First-principles data

formula, symmetry, system, theory, remark, result
Cd3Hg2ZnSe6, No. 6, "Al-on-Hg substitution (AlHg) (site 2 of 2), 1 in 4", GGA-PBEsol, -, calculated gap between filled and empty levels 0.000 eV
GaBAs2, P3m1, "Cd substituting for Ga, 1 in 9", r2SCAN+D4, -, calculated gap between filled and empty levels 0.000 eV
In2AlAs3, No. 4, "Fe-on-Al substitution (FeAl), 1 in 4", GGA-PBEsol, "doubtful: the moment doesn't fit the electron count, so bands are partly filled on this k-mesh", calculated gap between filled and empty levels 0.000 eV
stannite Cu2ZnSiS4, I-42m, "Sb substituting for S, 1 in 16", HSE, -, calculated gap between filled and empty levels 0.000 eV
Rb2HgO2, No. 139, "N-on-O substitution (NO), 1 in 18", HSE, -, calculated gap between filled and empty levels 2.137 eV; net spin moment of the cell 1 μB; largest spin moment on one atom 0.599 μB
LiCa2AgCl6, No. 146, "neutral Ca vacancy (VCa) (site 2 of 2), 30-atom cell", M08-HX, -, calculated gap between filled and empty levels 3.302 eV; largest spin moment on one atom 0.444 μB
CdSnZn2Te4, I-4, "In substituting for Cd, 1 in 4", GGA-PBEsol, -, calculated gap between filled and empty levels 0.000 eV
LiH2N, -, "Ni-on-Li substitution (NiLi) in a sheet, 25% Ni", v2-sregTM, -, calculated gap between filled and empty levels 0.790 eV
cubic dimagnesium germanide, -, -, GGA-PBEsol, -, calculated gap between filled and empty levels 0.056 eV
Bi2SbGaTe6, -, "S-on-Te substitution (STe) (site 5 of 6) in a sheet, 1 in 12", HSE, -, calculated gap between filled and empty levels 0.949 eV
HfTiGe2O8, Pmmm, "S substituting for O (next to 1 Ge and 2 Ti), 12.5% S", r²SCAN, -, calculated gap between filled and empty levels 0.129 eV
In5As3S3, No. 6, "Cd-on-In substitution (CdIn) (next to 4 As), 1 in 15", HSE, -, calculated gap between filled and empty levels 0.000 eV